β-Si3N4(0001) with 6.0 NH2/nm² and 6.0 NH/nm², band of the scissor of NH2 bonded to Si (the higher in wavenumber of 2 such; one mode per cell) at the reacting site before the step N-HfCl(NH2)2* + NH3 → N-Hf(NH2)3* + HCl (earlier: HfCl4 binds at N-H and loses Cl as HCl, then NH3 replaces the grafted group's Cl with NH2, releasing HCl (twice)), computational cell 1.5 nm² in area
functional: DFT (PBEsol)
remark: not checked against measurements; rough, from few k-points
infrared intensity (per cell, summed over both in-plane directions): 21 km/mol

hydroxylated (101) face of α-cristobalite SiO2 with 4.9 OH nm⁻² present as single silanols, band of the symmetric Si-C stretch of CH3 bonded to Si (one mode per cell) at the reacting site after the step O-H* + SiMe3(NEt2) → O-SiMe2(NEt2)* + CH4, computational cell 1.6 nm² in area
functional: DFT (PBEsol)
remark: not checked against measurements; the product may have lower forms; less sure, as it couples to atoms that were held; rough, from few k-points
infrared intensity (per cell, summed over both in-plane directions): 16 km/mol